DFT results

Within DFT (PBEsol), Rh2Sn3Pb (space group Fmm2) is found to have a lowest Γ-point phonon frequency excluding acoustic modes (imaginary reported as negative) of 83.91 cm-1. YCaSe2 (space group P4/mmm) was studied in DFT (PBEsol), where its lowest Γ-point phonon frequency excluding acoustic modes (imaginary reported as negative) equals 84.71 cm-1, its e-ph resistivity at 300 K (I ∥ ab) equals 22.00 uOhm cm, its phonon resistivity ρph parallel to c at T = 300 K equals 18.01 uOhm cm, its electron-phonon coupling constant λ equals 0.322 and its mean free path of electrons at 300 K equals 9.407 nm. Within SevenNet-l3i5 (machine-learned potential), Ga3RuMg2 (space group R-3m) (biaxial ε∥ = -2%, (0001) plane) is found to have a lowest Γ-point phonon frequency excluding acoustic modes (imaginary reported as negative) of 40.54 cm-1. Within r2SCAN meta-GGA, Cr2Ta2C3 (space group C2/m) (+1% biaxial strain in the (010) plane) is found to have a lowest Γ-point phonon frequency excluding acoustic modes (imaginary reported as negative) of 123.5 cm-1. Within r2SCAN meta-GGA, MoRu2Ni2 (space group I4mm) is found to have a lowest Γ-point phonon frequency excluding acoustic modes (imaginary reported as negative) of 112.8 cm-1. Cd3Be2Se5 (space group R3m) (constrained to the Be2Zn3Se5 lattice) was studied in DFT (PBEsol), where its lowest Γ-point phonon frequency excluding acoustic modes (imaginary reported as negative) equals -34.81 cm-1. Within PET-OMAD-S (machine-learned potential), ordered Si0.5Ge0.25Sn0.25 (space group Cm) (-1% [010] uniaxial strain) is found to have a lowest Γ-point phonon frequency excluding acoustic modes (imaginary reported as negative) of 36.95 cm-1. Ge6SiC (space group R3m) was studied in DFT (PBEsol), where its lowest Γ-point phonon frequency excluding acoustic modes (imaginary reported as negative) equals 53.36 cm-1. Within r2SCAN+D3(BJ), InTe (indium(II) telluride) (space group R3m) is found to have a lowest Γ-point phonon frequency excluding acoustic modes (imaginary reported as negative) of 34.83 cm-1. Within SevenNet-l3i5 (machine-learned potential), SnK2TeO6 (space group R3) is found to have a lowest Γ-point phonon frequency excluding acoustic modes (imaginary reported as negative) of 119.5 cm-1. CoNiTa (space group P63/mmc) was studied in MACE-MPA-0 (machine-learned potential), where its lowest Γ-point phonon frequency excluding acoustic modes (imaginary reported as negative) equals 44.99 cm-1. Within r2SCAN meta-GGA, ZnNa2SiS4 (space group I-4) is found to have a lowest Γ-point phonon frequency excluding acoustic modes (imaginary reported as negative) of 79.84 cm-1, a relative permittivity εr (electronic contribution, averaged over directions) of 4.099, a direction-averaged n(0) of 2.025 and a ne − no of -0.005.